Calculated properties

Na3Al2(PO4)3 (C2/c), gap: G0W0, wavelength: 193, thickness: 500 by r2SCAN with independent particles and G0W0's gap, at 193 nm → refractive index at 193 nm (for photon energies below the direct gap) 1.59, birefringence Δn at 193 nm for a photon energy below the direct gap 0.006
zircon (ZrSiO₄), gap: HSE06, wavelength: 193, thickness: 500 by r2SCAN with independent particles and HSE06's gap, at 193 nm → refractive index at 193 nm (for photon energies below the direct gap) 2.36, birefringence Δn at 193 nm for a photon energy below the direct gap 0.015